GGA-PBEsol predicts that Br segregant at the Σ3 (112)[1-10] STGB in bcc Mo (one solute atom per 0.73 nm²) (remark: only its sign in r2SCAN was checked against measurements) has a Rice-Wang change in cleavage work per impurity atom (negative when embrittling), impurity at its minimum-energy site on either cleaved surface of -5.44 eV.